* (001) calcium pyroselenite surface (C2/c), 10.7 Å film: HISS calculated direct band gap 5.621 eV
* (100) α-dimagnesium tricarbide surface, 10.5 Å film: HSE12s calculated direct band gap 2.118 eV
* (100) Ba$_2$CdB$_2$O$_6$ surface (C2/m), 12.7 Å film: GGA-PBEsol calculated direct band gap 2.685 eV
* calcium silver sulfide (CaAg$_2$S$_2$) (P-3m1), (11-20)-oriented surface, 4.1 Å film: HISS calculated direct band gap 2.584 eV
* (100) InGa$_2$As$_2$Sb surface (Imm2), 6.3 Å film: HSE03 calculated direct band gap 1.084 eV
* (11-20) Cd$_2$SnS$_2$Se surface (P3m1), 7.9 Å film: HISS calculated direct band gap 1.542 eV
* (010) SrLaAgSTe$_2$ surface (Cmcm), 7.2 Å film: HSE calculated direct band gap 1.941 eV
* Bi$_2$SSeI$_2$ (Pm), nanosheet, 2 layers: HSE06+D3 calculated direct band gap 2.516 eV, direction-averaged hole mass m$_h$ (harmonic mean) 1.014 m_e
* uranyl metaborate (C2/c), nanosheet, 1 layer: HSE06+D3(BJ) calculated direct band gap 4.975 eV, direction-averaged hole mass m$_h$ (harmonic mean) 4.173 m_e
* (110) alpha-PbO2-type titania surface, 10.5 Å film: HISS calculated direct band gap 5.080 eV [lab value: bulk TiO2 (anatase, I41/amd): smallest direct gap = 3.5 eV]
* CdSiSb2, (110) film, about 9 Å thick (on the ordered crystal's own axes): r²SCAN calculated direct band gap 0.526 eV
* (001) ordered K$_{0.5}$Li$_{0.5}$CuCl$_2$ surface (I222), 12.0 Å film: HSE calculated direct band gap 3.901 eV
* Ga3Al2P3Sb2 (R3m), (11-20) surface, 4.0 Å film: HSE calculated direct band gap 2.512 eV
* (001) dibarium germanate surface (I4/mmm), 6.5 Å film: GGA-PBEsol calculated direct band gap 2.235 eV
* (010) Sc$_2$S$_2$Te surface (Immm), 10.1 Å film: LDA calculated direct band gap 1.371 eV
* IrF3 (R-3c): GGA-PBEsol calculated direct band gap 1.240 eV